Tl2ReBr6 [C2/m], Te substituting for Br (site 1 of 2), 1 in 24; DFT (LDA) (remark: not the ground state; doubtful: it includes the strain energy of another functional's geometry); substitution energy 1.79 eV
MgPPd3 [P2_1/m]; vdW-DF-C09; mean density of states in a window of roughly ±0.2 eV centred on EF 0.417 states/eV per atom
TiAl2 [I41/amd], Cr substituting for Al (next to 8 Al and 4 Ti), 1 in 16; r2SCAN+rVV10; mean density of states in a window of roughly ±0.4 eV centred on EF 0.480 states/eV per atom
Sc5SbP3Se [Cm]; DFT-PBEsol; mean density of states in a window of roughly ±0.4 eV centred on EF 0.240 states/eV per atom; ΔE_mix vs. I4/m Sc5Sb4Se and I4/m Sc5P4Se 40.07 meV atom⁻¹
NiPt2Zn [P4/mmm], Ag_Ni, on 1 of 8 sublattice sites; r2SCAN+rVV10 (remark: doubtful: it includes the strain energy of another functional's geometry); substitution energy -0.20 eV
Ag3Au4In2 [C2/m]; DFT-PBEsol; mean density of states in a window of roughly ±0.2 eV centred on EF 0.295 states/eV per atom
GaNi8Pt2 [C2/m], (100) surface plane, film thickness 12.3 Å; HSEsol; mean density of states in a window of roughly ±0.2 eV centred on EF 0.222 states/eV per atom; near-EF spin polarization -8.27 %; maximum site-projected spin moment 1.129 Bohr magnetons
AgF6Pd [P-1], Cl_F (site 1 of 6), on 1 of 36 sublattice sites; DFT (LDA) (remark: doubtful: it includes the strain energy of another functional's geometry); substitution energy 1.07 eV
Ir3Mo [P6_3/mmc], Si_Ir, on 1 of 18 sublattice sites; DFT-PBEsol; substitution energy 0.40 eV
P2S3 [Pmn21], sheet, 2 layers; DFT (r2SCAN); ionization potential (IP) 6.31 eV
Cd2HgS3 [Cmc2_1], (010) surface plane, film thickness 10.8 Å; hybrid DFT (HSE06); average nearest-neighbor distance 2.490 angstrom; vertical distance between the film's topmost and bottommost nuclei 8.899 angstrom; shortest interatomic distance 2.405 angstrom
Au2Ag4InSn3 [Amm2]; DFT (r2SCAN); mean bond length at the Sn site for 10-fold coordination 3.206 angstrom
Br4HgNa2 [Cmmm], Hg_Na^{0}, calculated in a cell of 28 atoms; evGW0@r2SCAN; calculated gap between the highest occupied and lowest unoccupied levels 1.603 eV
HfO8SiSn2 [Immm], Vac_O^{0} (next to 1 Si and 2 Sn), 24-atom simulation cell, with respect to the elemental phases; r2SCAN+D3(BJ)-ATM; defect formation enthalpy ΔHf 4.02 eV
K4H2ClBr [P2/m], neutral F interstitial, 32-atom cell; TM; calculated largest energy gap near the Fermi level 2.555 eV; calculated gap between the highest occupied and lowest unoccupied levels 0.419 eV
Hf3ZrS8 [R-3m]; DFT (LDA) (remark: doubtful: it includes the strain energy of another functional's geometry); formation energy from the elements -1.68 eV per atom